* a-InGaZnO₄ (cooling rate 3 K/ps), O atom (bonded to 1 In and 2 Ga; 3.58 Å from the defect) at interstitial H (charge -1; as H on metal; nearest metals Ga at 1.7 Å, Zn at 1.9 Å, Ga at 2.4 Å, Ga at 2.6 Å and Ga at 3.2 Å): HSE06 on r2SCAN geometries (remark: such values missed their lab check; a learned potential made the glass; usually not the lowest form at this charge) ¹⁷O QCC (C_Q) 6.12 MHz
* Ru(0001) (clean), band of the rock of CH3 bonded to N (mixed with the antisymmetric N-C stretch of CH3 bonded to N; the 3rd highest in wavenumber of 4 such; 2 modes per cell) at the reacting site after the step Hf(NMe2)4 → Hf(NMe2)3* + NMe2*, cell area 1.0 nm²: PBEsol (remark: such values missed their lab check in r2SCAN+rVV10; the product may have lower forms) harmonic freq. (intensity-weighted avg.) 1006 cm-1